First-principles data

[HSE06+D3] C5H13Cl3N2Mg (P21, monoclinic): average of the 5 shortest interatomic distances from the Mg site = 2.322 Å